First-principles data

According to r2SCAN, InHg2SrSb (No. 12) has an avg. distance from Sb to its 7 NNs of 3.157 angstrom.